Within r2SCAN+U, FeNa2TeO6 [R3, rhombohedral] is found to have an enthalpy of formation of -1.6 eV/atom.